Computed values

r2SCAN with semicore states predicts that an O atom (bonded to 2 Ga and 1 Zn at 1.83 to 1.99 Å) (the higher in coupling of 2 such) in a-InGaZnO4 (low density, 4.75 g/cc) (quenched sample no. 4, free of defects) (remark: such values missed their lab check; a learned potential made the glass) has a ¹⁷O NMR quadrupolar coupling parameter C_Q of 5.17 MHz.